DFT results

ScBi2AlO6 [R3] by PET-OMat-S (machine-learned potential) => volume 12.7 Å3/atom
CuAu-ordered AlGaAs$_2$ [#115] by HSE => calculated direct band gap 1.522 eV
BaSn [#63] by LDA+SOC => DOS near E$_F$ (about ±0.2 eV) 0.409 states/eV per atom, average Fermi velocity 3.250 10⁵ m/s
Rb$_2$Co$_3$CrF$_{12}$ [#12] by PBE+U => lattice parameter along the a axis 12.67 angstrom, unit cell dimension b 7.359 angstrom, c 7.432 angstrom, conventional unit-cell parameter β 125.2 °